Within rev-vdW-DF2, the reaction WOF4* + Si* → WOF3* + SiF* on Si-terminated tetragonal WSi2(112) precovered with 14.5 Si per nm² (1.24 nm² cell) (remark: the surface itself rearranges; the layer rearranges into a higher form than its reference, and a lower one may exist; the search may have missed a lower arrangement of the layer) is found to have a d_TS(W-F), breaking bond of 2.07 Å, a d_TS(F-Si), forming bond of 1.95 Å, a magnitude of the imaginary vibrational wavenumber at the saddle point, slab kept rigid of 63 1/cm, a q_Bader(ads) at the TS of -0.11 e and a ZPE correction to the forward barrier of -0.03 eV.